[PET-OMat-S (machine-learned potential)] In3BN4 (Imm2): ΔHf = 0.17 eV/atom
[TPSS] SrAg2SiS3Se (P1) (remark: doubtful: it includes the strain energy of another functional's geometry): ΔHf = -0.84 eV/atom
[HSE06] K2Na2PoS (P4/nmm): ΔHf = -1.06 eV/atom
[MACE-MPA-0 (machine-learned potential)] yttrium scandium oxide YSc2O3 (P-3m1): ΔHf = -2.96 eV/atom
[HSE06] lead telluride Pb3Te4 (C2/m): ΔHf = -0.33 eV/atom
[HSE06] PtPdTe3Se (P3m1) (remark: doubtful: it includes the strain energy of another functional's geometry): ΔHf = -0.43 eV/atom
[N12] gold gallium selenide Au2GaSe3 (Cc): ΔHf = -0.13 eV/atom
[SCAN+rVV10] indium thallium fluoride InTlF6 (P3) (remark: doubtful: it includes the strain energy of another functional's geometry): ΔHf = -2.34 eV/atom
[PET-MAD-S 1.6 (machine-learned potential)] YSc4InN6 (P2/m): ΔHf = -1.78 eV/atom
[MACE-MPA-0 (machine-learned potential)] Ni7Ge2Si2 (P3m1): ΔHf = -0.34 eV/atom
[rMS-RPBEl] IrCoNi2Al4 (Fmmm) (remark: doubtful: it includes the strain energy of another functional's geometry): ΔHf = -0.72 eV/atom
[r²SCAN+rVV10] Sc4AgNi2Hg (R-3m): ΔHf = -0.37 eV/atom